DFT results

crystal & space group & theory & result \\
\hline
Cs$_5$As$_2$At & I4/mcm & r²SCAN+rVV10 & cell volume per atom 47 A^3/atom \\
Cs$_2$Er$_2$HfTe$_6$ & C2/m & r²SCAN+rVV10 & E$_{form}$ -1.5 eV/atom \\
ZrFe$_2$BC & Cmcm & r2SCAN & band center ε_2p − E$_F$ of occupied C states -4.23 eV \\
Mg3Rh4Sn & R-3m & r2SCAN & imaginary part of the interband dielectric function at 0.5 eV 21; imaginary part of the interband dielectric function at 0.75 eV 22; imaginary part of the interband dielectric function at 1 eV 20; imaginary part of the interband dielectric function at 1.25 eV 20; imaginary part of the interband dielectric function at 1.5 eV 20; imaginary part of the interband dielectric function at 2 eV 15 \\